Calculated properties

crystal; case; functional; remark; result
amorphous Al2O3 film surface with an areal OH density of 7.2/nm²; "isopropoxodimethylaluminium adsorbed on a full inhibitor layer of aniline (bound by aniline + OH* → C6H6N* + H2O; 4.5 per nm²), less one molecule per cell,, 1.11 nm² supercell"; transition-state theory on ωB97M-V//r²SCAN+rVV10; "not checked against measurements; one patch of a glass that a learned potential made; the slab has a lower form; with estimated vibrations"; "log10 of the rate constant of molecular desorption in s⁻¹ (150 °C) 9.8; log10 of the rate constant of molecular desorption in s⁻¹ (250 °C) 12.3"
methylated amorphous SiO2 (a model of SiOCH), with 2.8 Si-CH3 and 1.4 OH per nm²; "bis(2,4-dimethylpentadienyl)ruthenium adsorbed on a full inhibitor layer of acetic acid (bound by AcOH + OH* → C2H3O2* + H2O; 0.7 per nm²), 1.45 nm² cell"; transition-state theory on ωB97M-V//r²SCAN+rVV10; "not checked against measurements; one patch of a glass that a learned potential made; the slab may have a lower form; with estimated vibrations"; log10 of the rate constant of molecular desorption in s⁻¹ (150 °C) 11.8
bare Ru(0001) slab; "bis(ethylcyclopentadienyl)ruthenium adsorbed on a full inhibitor layer of (dimethylamino)trimethylsilane (bound by SiMe3(NMe2) → SiC5H14N* + ½ H2; 1.9 per nm²), 1.57 nm² supercell"; transition-state theory on r²SCAN+rVV10; "not checked against measurements; with estimated vibrations"; log10 of the rate constant of molecular desorption in s⁻¹ (150 °C) 12.0
bare W(110) slab; "bis(ethylbenzene)molybdenum adsorbed on a full inhibitor layer of ethanol (bound by EtOH → C2H5O* + ½ H2; 6.7 per nm²), 1.48 nm² supercell"; transition-state theory on rev-vdW-DF2//r²SCAN+rVV10; "not checked against measurements; with estimated vibrations"; log10 of the rate constant of molecular desorption in s⁻¹ (150 °C) 12.2
amorphous HfO2 film surface with an areal OH density of 6.7/nm²; "tricarbonyl(trimethylenemethane)ruthenium adsorbed on a full inhibitor layer of aniline (bound by aniline + OH* → C6H6N* + H2O; 4.2 per nm²), 1.19 nm² supercell"; transition-state theory on HSE06-D3(BJ)//r²SCAN+rVV10; "not checked against measurements; one patch of a glass that a learned potential made; with estimated vibrations"; log10 of the rate constant of molecular desorption in s⁻¹ (150 °C) 12.5
bare TiN(100) slab; "tricarbonyl(trimethylenemethane)ruthenium adsorbed on a full inhibitor layer of 3-hexyne (bound by hexyne → C6H9* + ½ H2; 2.8 per nm²), 1.78 nm² supercell"; transition-state theory on r²SCAN+rVV10; "not checked against measurements; its electronic state is in doubt; with estimated vibrations"; log10 of the rate constant of molecular desorption in s⁻¹ (150 °C) 12.1
amorphous Si3N4 with 4.3 NH2 and 4.3 NH per nm²; "Mo(CO)6 adsorbed on a full inhibitor layer of trichloro(propyl)silane (bound by Si(nPr)Cl3 + H* → SiC3H7Cl2* + HCl; 2.6 per nm²), less one molecule per cell,, 1.16 nm² cell"; transition-state theory on rev-vdW-DF2//r²SCAN+rVV10; "not checked against measurements; one patch of a glass that a learned potential made; the slab has a lower form; with estimated vibrations"; log10 of the rate constant of molecular desorption in s⁻¹ (150 °C) 12.5
bare Mo(110); "tricarbonyl(trimethylenemethane)ruthenium adsorbed on a full inhibitor layer of acetylacetone (enol) (bound by Hacac → C5H7O2* + ½ H2; 3.3 per nm²), less one molecule per cell,, 1.54 nm² cell"; transition-state theory on rev-vdW-DF2//r²SCAN+rVV10; "not checked against measurements; it binds more strongly between the inhibitors; rates may be too high at low temperature; with estimated vibrations"; log10 of the rate constant of molecular desorption in s⁻¹ (150 °C) 12.4